Relaxed structures from a DFT study of the aqueous cleavage of the In-O bond of In(OH)2(H2O)-OGa(OH)2(H2O) (a cluster model of an oxide of In, Ga, Zn or Sn, such as IGZO or ITO) by oxalic acid; 3 further explicit waters

They can include metastable forms and fragments. Learned potentials proposed many of the starting structures.

The products' complex (2 C, 1 Ga, 16 H, 1 In and 14 O atoms, singlet), relaxed in B3LYP-D4 in a continuum of water:
34
pbc="F F F"
O -0.422 3.312 1.415
Ga -1.028 1.681 0.904
O 0.003 0.31 1.799
O -2.723 1.105 1.317
O -0.794 1.396 -0.965
In -1.712 -2.225 -0.861
O -2.704 -1.498 1.007
O -2.656 -4.035 -0.877
O -2.167 -0.479 -1.895
O 2.125 -2.83 -2.519
C 1.104 -2.588 -1.874
O -0.09 -2.91 -2.204
C 1.237 -1.81 -0.52
O 0.16 -1.73 0.181
O 2.324 -1.313 -0.21
O 2.607 0.575 1.77
O 2.297 3.018 0.557
O 1.745 1.42 -1.617
H 0.523 3.386 1.163
H 0.974 0.527 1.941
H -2.774 -0.493 1.112
H -3.414 1.545 0.799
H -3.6 -1.854 1.117
H -3.455 -3.985 -0.33
H -1.986 -0.587 -2.841
H -1.347 0.602 -1.384
H 2.152 0.578 -1.351
H 0.03 -0.538 1.257
H 2.626 -0.152 1.098
H 3.158 0.282 2.512
H 2.567 2.237 1.093
H 3.038 3.641 0.596
H 0.167 1.35 -1.27
H 2.035 2.063 -0.924

An intermediate (2 C, 1 Ga, 16 H, 1 In and 14 O atoms, singlet), relaxed in B3LYP-D4 in a continuum of water:
34
pbc="F F F"
O -2.909 -1.395 -0.521
Ga -2.671 0.11 -1.562
O -3.793 1.357 -0.576
O -3.061 0.163 -3.34
O -0.936 0.745 -1.269
In 0.401 0.36 0.445
O 1.851 -0.281 2.062
O -0.582 1.622 1.779
O -0.755 -1.439 1
O 1.68 -0.895 -0.846
C 2.645 -0.301 -1.451
O 3.471 -0.852 -2.18
C 2.745 1.25 -1.207
O 3.642 1.882 -1.77
O 1.867 1.752 -0.42
O -3.148 1.292 1.845
O 0.905 -3.357 0.055
O 4.43 -0.13 1.375
H -2.975 -2.204 -1.051
H -3.773 2.271 -0.908
H -3.93 -0.22 -3.533
H -3.536 1.988 2.396
H 1.747 0.235 2.877
H -0.382 2.547 1.566
H -1.601 -1.497 0.457
H -0.22 -2.241 0.756
H -3.564 1.385 0.449
H -0.453 0.984 -2.075
H -2.141 1.45 1.851
H 2.812 -0.2 1.799
H 1.528 -3.734 0.695
H 1.389 -2.615 -0.374
H 4.648 -0.766 0.675
H 4.67 0.733 1.003

An intermediate (2 C, 1 Ga, 16 H, 1 In and 14 O atoms, singlet), relaxed in B3LYP-D4 in a continuum of water:
34
pbc="F F F"
O -2.433 -1.846 -0.179
Ga -2.2 -0.463 -1.417
O -3.655 0.665 -0.473
O -2.956 -0.367 -3.089
O -0.935 0.821 -0.813
In 0.549 0.447 0.773
O 2.077 -0.287 2.268
O -0.294 1.791 2.12
O -0.655 -1.236 1.588
O 1.528 -0.92 -0.669
C 2.514 -0.422 -1.334
O 3.177 -1.031 -2.171
C 2.846 1.086 -1.041
O 3.798 1.607 -1.627
O 2.08 1.679 -0.2
O -2.912 1.479 1.896
O -0.605 -1.599 -2.284
O 4.568 -0.556 1.348
H -2.146 -2.693 -0.554
H -3.374 0.993 0.445
H -3.751 0.186 -3.079
H -3.343 2.305 2.162
H 2.131 0.278 3.055
H -0.03 2.696 1.896
H -1.377 -1.548 0.937
H -0.111 -2.014 1.791
H -4.49 0.186 -0.345
H -0.472 1.233 -1.56
H -1.922 1.647 1.984
H 3.008 -0.36 1.91
H -0.372 -1.317 -3.184
H 0.214 -1.475 -1.744
H 4.621 -1.219 0.641
H 4.921 0.254 0.948

An intermediate (2 C, 1 Ga, 16 H, 1 In and 14 O atoms, singlet), relaxed in B3LYP-D4 in a continuum of water:
34
pbc="F F F"
O 2.356 -2.566 -1.549
Ga 0.634 -3.124 -1.1
O -0.564 -2.373 -2.306
O 0.348 -4.893 -0.737
O 0.142 -2.004 0.395
In 0.403 0.16 0.322
O -0.461 0.144 -1.721
O 2.407 -0.17 -0.56
O 1.263 0.25 2.371
O 0.629 2.298 0.126
C 0.735 3.135 1.091
O 1.069 2.861 2.26
C 0.369 4.591 0.733
O -0.838 4.779 0.415
O 1.277 5.446 0.799
O -1.563 0.521 1.216
O -2.637 2.762 0.323
O -2.663 -1.881 0.668
H 3.049 -3.154 -1.212
H -0.382 -2.612 -3.227
H 1.136 -5.315 -0.361
H 2.638 0.48 -1.243
H -0.571 -0.813 -2.053
H -3.106 -1.953 -0.191
H 2.18 -0.072 2.414
H -2.9 2.685 -0.606
H -1.339 0.559 -1.752
H 1.301 1.246 2.515
H -1.998 1.356 0.854
H 0.446 -2.365 1.244
H 2.484 -1.094 -0.985
H -1.957 3.492 0.341
H -2.158 -0.251 1.023
H -1.729 -2.128 0.494

The products' complex (2 C, 1 Ga, 16 H, 1 In and 14 O atoms, singlet), relaxed in B3LYP-D4 in a continuum of water:
34
pbc="F F F"
O -3.692 -2.581 -0.938
Ga -2.245 -1.583 -0.431
O -2.263 0.094 -1.484
O -2.372 -1.028 1.325
O -0.555 -2.245 -0.72
In 1.148 0.733 1.029
O -0.393 1.733 -0.295
O 2.289 0.646 -0.716
O -0.62 0.56 2.358
O 1.5 2.794 1.713
C 2.352 2.945 2.659
O 2.686 4.026 3.15
C 3.001 1.623 3.212
O 3.831 1.698 4.121
O 2.604 0.535 2.661
O 1.052 -1.508 1.144
O -1.091 0.012 -3.703
O 1.103 -0.886 -2.497
H -3.56 -2.981 -1.811
H -3.128 0.533 -1.546
H -3.282 -0.874 1.621
H 1.917 -1.902 0.946
H -1.079 1.155 -0.705
H 3.15 0.249 -0.516
H -1.329 -0.063 1.968
H -0.381 0.188 3.222
H -1.851 0.047 -2.447
H -0.066 -1.817 -1.459
H 0.412 -1.863 0.43
H -0.885 2.416 0.189
H -0.209 -0.313 -3.367
H -1.422 -0.685 -4.291
H 1.588 -0.293 -1.835
H 1.787 -1.364 -2.987

The reactants' complex (2 C, 1 Ga, 16 H, 1 In and 14 O atoms, singlet), relaxed in B3LYP-D4 in a continuum of water:
34
pbc="F F F"
O -1.831 -1.352 -1.85
Ga -0.363 -2.452 -1.486
O 0.088 -3.701 -2.75
O -0.59 -3.141 0.243
O 0.954 -1.098 -1.461
In 0.66 1.057 -1.193
O 2.171 1.606 -2.491
O -0.868 0.903 -2.881
O 1.883 1.057 0.654
O 1.261 -2.008 2.951
C 0.368 -1.19 2.783
O -0.618 -1.314 1.927
C 0.295 0.128 3.578
O -0.159 0.079 4.731
O 0.724 1.156 2.968
O -1.191 0.528 -0.025
O -0.616 3.308 1.894
O 0.097 3.149 -0.644
H -2.659 -1.819 -2.033
H -0.308 -4.565 -2.56
H -0.434 0.838 -3.748
H 0.011 -3.876 0.442
H 2.496 2.487 -2.252
H -1.343 0.036 -2.736
H 1.41 1.057 1.551
H 2.523 0.328 0.682
H -1.691 -0.136 -0.568
H -0.964 0.036 0.797
H -0.549 -2.157 1.273
H -0.623 3.503 -1.192
H -0.207 2.544 2.366
H -1.572 3.191 2.007
H 1.858 -1.401 -1.288
H -0.213 3.223 0.313
